Calculated properties

With r2SCAN, we obtain for orthorhombic WNiPt in Imm2 a permittivity at 633 nm (ε1) of 7.5 and a permittivity at 633 nm (ε2) of 32.